DFT results

Within TM, the (100) surface of monoclinic Mg$_8$In$_3$ intermetallic (C2/m, #12) (9.6 Å film) is found to have an electron work function of 3.7 eV.